DFT results

Compound  System  Functional  Remark  Quadrupole coupling C_Q of ¹¹⁵In [MHz]  Field-gradient asymmetry η
amorphous InGaZnO4 (a-InGaZnO4)  In atom (bonded to 6 O; 2.79 Å from the defect) at interstitial H (charge +1; as a hydroxyl; nearest metals Ga at 2.3 Å, Zn at 2.4 Å, Zn at 2.6 Å, In at 2.8 Å and In at 2.8 Å)  r²SCAN  such values missed their lab check, which had only other elements; a learned potential made the glass; includes a lasting rearrangement of the glass; the sign means little, as η is near 1  143  0.92